DFT results

Compound, Space group, System, Functional, Result
LaYIr2Zn, Pmmn, at 3 GPa, r2SCAN, volume 20.5 Å^3/atom
ZrSi4C5, "R3m, no. 160", -, r2SCAN, effective mass of electrons 0.34 m0
Fe2PtNi5, "Cmmm, no. 65", +0.5% (001) biaxial strain, PBEsol, first-shell Ni bond distance (max.) 2.635 Å; lattice strain perpendicular to the (001) planes -0.600 %
Zn6S3Se2Te, "R3m, no. 160", -, r2SCAN, hole effective mass (harmonic mean over directions) 0.329 m0